First-principles data

r²SCAN predicts that Rh3BSn (P4/mbm) has a formation energy per atom of -0.45 eV per atom. rSCAN gives Rb2GeClIBr2 (Immm) (remark: doubtful: it includes the strain energy of another functional's geometry) a formation energy per atom of -1.45 eV per atom. r²SCAN gives La2CrO6 (C2/c) a formation energy per atom of -3.04 eV per atom. PBEsol gives CaLa2As2 (P4/mbm) a formation energy per atom of -1.25 eV per atom. MACE-MPA-0 (machine-learned potential) predicts that LaIrRhO6 (P312) (remark: not the ground state) has a formation energy per atom of -1.69 eV per atom. TPSS predicts that Li3Hg2In3S8 (P-4) (remark: doubtful: it includes the strain energy of another functional's geometry) has a formation energy per atom of -0.74 eV per atom. PBEsol gives Ir3RhCo4Al8 (P4/mmm) a formation energy per atom of -0.80 eV per atom. HSE06 gives Ir5RhPt2Al8 (Fmmm) a formation energy per atom of -1.15 eV per atom. HSE06 predicts that Ti2CoCu3Al2 (Pm) has a formation energy per atom of -0.10 eV per atom. LDA gives MgPd2 (Pnma) (remark: doubtful: it includes the strain energy of another functional's geometry) a formation energy per atom of -0.58 eV per atom. r²SCAN predicts that HfTiNi2GaBi (Fdd2) has a formation energy per atom of -0.50 eV per atom. r²SCAN predicts that PdCu5Zn6 (Cmmm) has a formation energy per atom of -0.18 eV per atom. PBEsol predicts that Rb2NaLaF6 (I4/m) has a formation energy per atom of -3.26 eV per atom. PET-OMAD-S (machine-learned potential) predicts that MgY2S3 (P-3m1) has a formation energy per atom of -1.90 eV per atom. r²SCAN predicts that Ga2AlB2As5 (R3m) has a formation energy per atom of -0.15 eV per atom. LDA gives Ag3Ga2 (R-3) (remark: doubtful: it includes the strain energy of another functional's geometry) a formation energy per atom of 0.04 eV per atom. WC gives Be2SnPbSb4 (I-4) (remark: doubtful: it includes the strain energy of another functional's geometry) a formation energy per atom of 0.08 eV per atom. r2SCAN+SOC predicts that Hf2Pd3Ag (P4mm) (remark: doubtful: it includes the strain energy of another functional's geometry) has a formation energy per atom of -0.67 eV per atom. SCAN predicts that Ba4Si2Te5S3 (P1) (remark: doubtful: it includes the strain energy of another functional's geometry) has a formation energy per atom of -1.47 eV per atom. r²SCAN gives Hf3ZrAl2 (P-3m1) a formation energy per atom of -0.33 eV per atom. r²SCAN predicts that Cd2Zn6SeSTe6 (Cm) has a formation energy per atom of -0.63 eV per atom. PBEsol predicts that Ti4TaV3N4 (I4mm) has a formation energy per atom of -1.30 eV per atom. vdW-DF2 gives Pt5Cu3 (R-3m) (remark: doubtful: it includes the strain energy of another functional's geometry) a formation energy per atom of 0.00 eV per atom. LDA gives BaCaWO3F4 (Cc) (remark: doubtful: it includes the strain energy of another functional's geometry) a formation energy per atom of -3.66 eV per atom.